Computed values

TaWGe [P3m1] / DFT-PBE / density: 13.79 g/cm³ / mean distance to the nearest neighbour: 2.675 Å / lattice constant a: 3.195 Å / lattice constant c: 5.955 Å / mean distance from the Ge site to its 6 nearest neighbours: 2.725 Å
palladium ditelluride (PdTe2) [Pa-3], under 1 GPa / DFT-PBEsol (remark: without LO-TO splitting) / top optical phonon: 175 cm⁻¹